Pt3TeSSe4 (P3m1) by r2SCAN+rVV10 → density of states within about 0.2 eV of the Fermi level 0.211 states/eV per atom
Co5Al4Ge (P4/mmm) by DFT-PBEsol → lowest optical phonon at the zone centre (negative if imaginary) 91.26 cm⁻¹
SrAuO<sub>2</sub> (R-3m) by r2SCAN+D3(BJ)-ATM → density of states within about 0.4 eV of the Fermi level 1.136 states/eV per atom
ordered ZnS<sub>0.5</sub>Te<sub>0.5</sub> (P3m1), +3% [0001] uniaxial strain by DFT (r2SCAN) → volume 24.3 Å³ per atom
Sb3AsO4F4 (P1) by TASK → calculated band gap 4.99 eV
Ba2Y2O5 (C2/m), -4.5% uniaxial strain along [100] by ωB97X → calculated smallest direct gap 9.209 eV
Y<sub>4</sub>VP<sub>2</sub>Se (P2/m) by MACE-MPA-0 (machine-learned potential) → formation energy -0.97 eV per atom
TaAl<sub>2</sub>Cu (P4/mmm) by DFT-PBEsol → bulk modulus 154 GPa
Si (C2/m), at 1 GPa by DFT-PBEsol → lowest optical phonon at the zone centre (negative if imaginary) 64.75 cm⁻¹, mean lattice thermal conductivity at 300 K 46.26 W/(m K), mean lattice thermal conductivity at 300 K with a single isotope of each element 47.62 W/(m K) [expt.: Si (diamond cubic, Fd-3m) at ambient pressure: thermal conductivity = 150 W/(m K) (300 K)]
ordered In<sub>0.5</sub>Ga<sub>0.5</sub>Te (P3m1) by DFT (LDA) (remark: doubtful: the gap is so narrow that the bands may be crossed or inverted) → calculated smallest direct gap 0.066 eV
BeZn5SSe5 (Pm) by DFT (r2SCAN) → formation energy -0.87 eV per atom
ZrNi<sub>2</sub>Si<sub>2</sub> (I4/mmm), -2.25% biaxial strain parallel to (110) by DFT-PBEsol → lowest optical phonon at the zone centre (negative if imaginary) 161.6 cm⁻¹
V<sub>3</sub>Mn (Cmmm) by DFT-PBEsol → bulk modulus 223 GPa
In2Al3PAs4 (I-4m2), +3.6% shear strain between [001] and [100] by DFT-PBEsol (remark: doubtful) → static dielectric constant 13.4
KNa<sub>2</sub>Sb (Fm-3m) by GW (G0W0@PBE) → calculated smallest direct gap 1.669 eV [expt.: band gap = 1.0 eV (cubic, AlCu2Mn type, p-type)]
ordered In<sub>0.6</sub>Al<sub>0.4</sub>P<sub>0.6</sub>As<sub>0.4</sub> (Imm2), -1% biaxial strain parallel to (001) by DFT-PBEsol → lowest optical phonon at the zone centre (negative if imaginary) 44.05 cm⁻¹
Heusler ScCu<sub>2</sub>In (Fm-3m), +1% biaxial strain parallel to (001) by r2SCAN+D3(BJ)-ATM+SOC → density of states within about 0.2 eV of the Fermi level 0.347 states/eV per atom, mean Fermi velocity 6.183 10⁵ m/s, energy relative to the unstrained cell 1.343 meV/atom, mean in-plane stress, positive in tension 1.322 GPa
Sn<sub>2</sub>Ge<sub>3</sub>C (P3m1), +1.2% biaxial strain parallel to (10-10) by MS0 → density of states within about 0.2 eV of the Fermi level 0.105 states/eV per atom
Mg<sub>3</sub>Zn<sub>3</sub>SeTe<sub>5</sub> (P3m1) by PET-MAD-S 1.6 (machine-learned potential) → volume 30.0 Å³ per atom
alpha-Bi<sub>2</sub>O<sub>3</sub> by hybrid DFT (HSE06) → calculated band gap 3.20 eV [expt.: band gap = 2.9 eV]
CuFeS<sub>2</sub> (C2) by DFT-PBEsol → density of states within about 0.4 eV of the Fermi level 0.904 states/eV per atom
ordered Ga<sub>0.5</sub>Al<sub>0.5</sub>BN<sub>2</sub> (R3m) by DFT (r2SCAN) (remark: without LO-TO splitting) → highest zone-center phonon frequency 1162 cm⁻¹
Cd2Nb2O7 (Fd-3m) by DFT-PBEsol (remark: without LO-TO splitting) → highest zone-center phonon frequency 877 cm⁻¹
CaAg<sub>2</sub> (Imma), -3% biaxial strain parallel to (010) by DFT-PBEsol → density of states within about 0.2 eV of the Fermi level 0.388 states/eV per atom, energy relative to the unstrained cell 17.66 meV/atom, mean in-plane stress, positive in tension -4.412 GPa
W<sub>2</sub>N (P6<sub>3</sub>/mmc), +1.6% biaxial strain parallel to (0001) by DFT (r2SCAN) → density of states within about 0.2 eV of the Fermi level 0.637 states/eV per atom, energy relative to the unstrained cell 14.23 meV/atom, mean in-plane stress, positive in tension 11.42 GPa
Pd<sub>3</sub>In (Pmmn) by DFT (r2SCAN) → density of states within about 0.2 eV of the Fermi level 0.348 states/eV per atom
HgTeSeS (C2/m) by r2SCAN+D4 → hole mass (harmonic mean over directions) 0.589 m_e
CaLiAuAl (Cmc21), on the lattice of CaMgAuAl by DFT-PBEsol → electron-phonon coupling constant λ 0.351, electrons' mean free path at 300 K 7.020 nm
ordered In<sub>0.5</sub>Al<sub>0.5</sub>N (R-3m), +2.4% biaxial strain parallel to (0001) by DFT-PBEsol → lowest optical phonon at the zone centre (negative if imaginary) 175.7 cm⁻¹
Sc<sub>2</sub>SiO<sub>2</sub> (I4/mmm) by hybrid DFT (HSE06) → calculated band gap 0.00 eV
PdCuZn (I4mm) by DFT (r2SCAN) → density 9.893 g/cm³, mean distance to the nearest neighbour 2.539 Å, lattice constant a 2.918 Å, lattice constant c 9.281 Å, mean distance from the Cu site to its 12 nearest neighbours 2.685 Å
MgIn<sub>4</sub>GaO<sub>8</sub> (R3m) by MACE-MPA-0 (machine-learned potential) → transverse speed of sound in a polycrystal 2.948 km/s, elastic Debye temperature 415.1 K